First-principles data

With DFT (PBEsol), we obtain for a B(C) center in CsCNS in Pnma, no. 62 (on 1 of 8 sublattice sites) a theoretical widest gap near the Fermi level of 3.750 eV and a theoretical gap between filled and empty levels of 0.209 eV.